Calculated properties

HfO2 in Pca21, Sr on Hf's site next to a vacancy of O, charge +1, spin 1/2, on the O site with 3 Hf at a mean 2.10 Å, about C1 symmetry, nucleus: Hf with 8 O at 2.05 to 2.81 Å, 2.81 Å from the atom with the most spin / PBEsol on HSE06 geometries (remark: this charge is never the stable one; the electron may be partly the host's own; the isotropic part lacks core polarization) / isotropic hyperfine coupling constant of ¹⁷⁷Hf: -7.32 MHz / dipolar ¹⁷⁷Hf hyperfine coupling constant T (A∥ = a_iso + 2T): -0.26 MHz